First-principles data

Ag2SnSiTe4 in P1 | DFT-HSE06 (remark: doubtful: it includes the strain energy of another functional's geometry) | ΔH_f: -0.09 eV/atom
In3GaAs3Bi in Cm | DFT (LDA) | ΔH_f: -0.12 eV/atom
Cd₂SiTe₄ in I4̄2m | DFT-PBEsol | isotropic shear modulus μ (Hill approximation): 12.09 GPa | VRH-averaged elastic modulus E: 31.34 GPa | C11: 41.26 GPa | C12: 13.18 GPa | C13: 22.39 GPa
pyrite platinum pernitride | DFT-HSE06 | conduction-band effective mass: 0.65 m_0